Computed values

| Compound | Space group | System | Functional | Remark | Result |
|---|---|---|---|---|---|
| α-cristobalite SiO2(101) with 4.9 Si-H per nm² | - | etch step (*O)3SiH + HF(g) + HF(g) → (*O)3SiF + HF(g) + H2(g) (HF replacing H, with a second HF as the proton's relay), 1.63 nm² slab model | HSE06-D3(BJ)//r²SCAN+rVV10 | - | theoretical initial thin-slab band gap including surface states 8.43 eV; slab valence band maximum (VBM) including surface states, relative to vacuum, before reaction -8.94 eV; lowest unoccupied level of the slab relative to the vacuum level before reaction -0.51 eV; theoretical thin-slab bandgap (transition state, surface states included) 7.93 eV; theoretical electronic band gap of the thin slab model at the end of the step, including surface states, with any evolved gas removed 8.49 eV; vacuum-referenced energy of the slab's highest occupied state after reaction and desorption of any volatile product -9.12 eV |
| 4H-SiC | - | carbon-phosphorus pair (C_Si–P_Si), 4H polytype, charge +1, on the Si site with 4 C at 1.88 to 1.89 Å, atom: Si with 4 C at 1.88 to 1.95 Å, 3.1 Å from the defect | r²SCAN ΔSCF | such values missed their lab check; the frozen core may make Si's shifts 10 to 20% too large | Si 2p binding energy shift with respect to the corresponding site in the pristine bulk 0.52 eV; Si 2p binding energy minus its site-averaged value in the defect-free lattice 0.51 eV; Si 2p BE shift due to initial-state effects, relative to the same lattice site in the pristine bulk 0.54 eV; final-state contribution to the Si 2p core-level shift relative to the same site in the perfect crystal -0.02 eV |
| In-site-doped InAs (F-43m) with 2.8×10²⁰ Mg atoms per cm³ (1.56% of that sublattice) | - | non-SOC calculation, ordered array of charge-neutral dopants, undoped r2SCAN+rVV10 cell parameters | TASK on r²SCAN geometries | not checked against measurements | no. of itinerant holes per dopant atom 1 |
| amorphous multicomponent oxide with In, Ga and Zn cations in a mole ratio of 2:3:1 | - | O atom (bonded to 2 Ga and 2 Zn; 2.66 Å from the defect) at an O vacancy holding one H (charge +1; as H on metal; the missing O was bonded to 1 In and 2 Ga; nearest metals Ga at 2.0 Å, In at 2.0 Å, Ga at 2.4 Å, Ga at 3.5 Å and Zn at 3.5 Å) | HSE06 on r²SCAN geometries | such values missed their lab check; a learned potential made the glass | ¹⁷O C_Q -2.16 MHz |
| TiN | Fm-3m, no. 225 | sheared along [001] on (110), cell otherwise free to relax | r2SCAN | not checked against measurements; in r2SCAN an instability sets in before the peak | engineering shear strain at peak shear stress 38.5 % |
| amorphous In-Ga-Zn oxide (In:Ga:Zn = 2:1:2) | - | Zn atom (bonded to 4 O and 1 H; to 4 O without the defect; 1.74 Å from the defect) at interstitial H (charge -1; as H on metal; nearest metals Zn at 1.7 Å, Zn at 1.7 Å, In at 2.7 Å, In at 3.2 Å and Zn at 3.4 Å) | r2SCAN | such values missed their lab check; a learned potential made the glass; usually not the lowest form at this charge | nuclear quadrupole coupling constant C_Q of ⁶⁷Zn 17.1 MHz; EFG asymmetry parameter η 0.66 |
| the gas-phase dissociative ionization e⁻ + Rh(C5Me5)(C2H4) → Rh(C2H4) + C5Me5⁺ + 2 e⁻ | - | - | PBE0-D3(BJ)//ωB97X-D3(BJ) | not checked against measurements | thermochemical threshold at 0 K 9.83 eV |
| bare W(110) facet | - | reaction TaCl5 → TaCl4* + Cl* (dissociative adsorption), lateral cell area of 1.13 nm² | r²SCAN+rVV10 | - | ZPE contribution to the overall reaction energy, from the separated reactants to the product 0.02 eV |
| 2×1 reconstruction of the clean Ge(001) surface | - | reaction P (adatom) + Ge (top layer) → P (top layer) + Ge (adatom) (an adatom's exchange into the top layer), lateral cell area of 2.56 nm² | transition-state theory on HSE06-D3(BJ)//r²SCAN+rVV10 | not checked against measurements; its electronic state is in doubt | log k (base 10, s⁻¹), 300 °C 8.0; log k (base 10, s⁻¹), 400 °C 8.7; log k (base 10, s⁻¹), 500 °C 9.2 |
| InAs | P63mc | I2 stacking fault on (0001), repeated every 50 Å | HSE06 on r²SCAN geometries | a shift away from the gap comes only from the repetition | theoretical band gap reduction 0.007 eV; valence-band offset relative to the perfect crystal (positive when the edge is higher) -0.005 eV; conduction-band-edge shift with respect to the defect-free crystal, ΔE_CBM -0.013 eV |
| RuO(CH2CHCHCH2)_ads on ruthenium (10-11) | - | - | rev-vdW-DF2 | - | nearest-neighbor distance from adsorbate Ru to surface Ru 2.37 Å; shortest C-Ru distance (adsorbate C, surface Ru) 2.14 Å; shortest O-Ru distance (adsorbate O, surface Ru) 2.04 Å; max. Ru-C bond length (adsorbate) 2.43 Å; longest intra-adsorbate C-C bond length 1.45 Å; Ru–O bond length in the adsorbate 1.99 Å |
| amorphous InGaZnO4 | - | O atom (neighbours Zn at 1.84 Å (which has 3 O), Zn at 1.97 Å (5 O), In at 2.08 Å (5 O); 2.98 Å from the defect) at an O vacancy holding one H (charge +1; as H on metal; the missing O was bonded to 2 In, 1 Ga and 1 Zn; nearest metals Ga at 1.7 Å, In at 2.4 Å, Zn at 2.6 Å, In at 2.8 Å and Zn at 3.2 Å) | LAK on r²SCAN geometries | such values missed their lab check; a learned potential made the glass; the sign means little, as η is near 1 | ¹⁷O C_Q 3.82 MHz; EFG asymmetry parameter η 0.88 |